Calculated properties

## β-copper(II) orthovanadate
r2SCAN+U with the gap of HSE06, with independent particles results
imaginary part of the film's refractive index at 193 nm: 1.14
real part of the film's complex refractive index at 193 nm: 2.46

## intermetallic TiTaRe2 (Fm-3m)
PBEsol results
atomic volume: 15.3 A^3/atom

## intermetallic Ca7YPd8 (Pmm2)
r2SCAN results
line resistivity at 8 nm linewidth and 300 K (square cross-section, r2SCAN with any spin-orbit coupling correction): 21.6 μΩ·cm
electron mean free time in the Drude model at 300 K: 41.5 fs
electrical resistivity due to phonon scattering at 77 K in the Ziman approximation, using r2SCAN with any correction for spin-orbit interaction: 2.75 μΩ·cm
r2SCAN plasma frequency: 2.94 eV
temperature coefficient of the phonon-limited resistivity at 300 K (r2SCAN, with any spin-orbit correction): 0.347 % per K
resistivity anisotropy ρ_max/ρ_min (r2SCAN, with any spin-orbit correction): 2.91

## N4NbSi2 (R3m)
r2SCAN results
remark: the magnetic order is undecided
maximum local moment m_max: 0.40 Bohr magnetons
magnetization: 0.15 T
absolute value of the spin polarization at EF: 59 %
energy of the lowest non-ferromagnetic order relative to the ferromagnetic state: 2 meV per magnetic atom